First-principles data

DFT (r2SCAN) gives an O atom (bonded to 3 In; 3.78 Å from the defect) at interstitial H (charge -1; as H on metal; nearest metals In at 1.8 Å, In at 1.8 Å, Ga at 2.7 Å, Ga at 3.1 Å and In at 3.2 Å) in amorphous InGaZnO₄ (remark: not checked against measurements; a learned potential made the glass; usually not the lowest form at this charge; without the cell's charged background, about 0.2 eV higher per unit of positive charge; with the core hole its sign may differ) an initial-state oxygen 1s core-electron binding energy minus its mean value in the film without defects of -0.44 eV and a change in the atom's initial-state O 1s binding energy on introducing the defect of -0.01 eV.